Formula & Symmetry & Case & Method & ρλ figure of merit for c-axis transport [10⁻¹⁶ Ω m²] \\
\hline
HfNYZr$_2$ & P4/mmm & lattice fixed to that of ScHfZr$_2$N & DFT-PBEsol & 11.11 \\
V3TaRu2 & P4/mmm & - & DFT-r2SCAN & 9.093 \\
In$_4$NiPd & P4/mmm & - & DFT-r2SCAN & 11.06 \\
Ag$_2$As & P4/nmm & - & DFT-r2SCAN & 15.93 \\
Ru$_2$Sc$_3$Si & P4/mmm & lattice fixed to that of Sc$_3$Ru$_2$Ga & DFT-PBEsol & 27.23 \\
SbSiV & P4/nmm & lattice fixed to that of NbSiSb & DFT-r2SCAN & 74.20 \\
GaNb$_2$Ti & P4/mmm & - & DFT-PBEsol & 13.32 \\
Pd$_2$Ta$_3$Zn & P4mm & - & DFT-PBEsol & 25.08 \\
ScHf2N3 & P-3m1 & - & DFT-r2SCAN & 11.70 \\
MgSn & P$\bar{6}$m2 & lattice fixed to that of InSn & DFT-PBEsol & 6.998 \\
YRh3Al2 & P6/mmm & on the lattice of YCu3Al2 & DFT-r2SCAN & 5.627 \\
AuPtSn$_4$ & P4/mmm & - & DFT-r2SCAN & 10.72 \\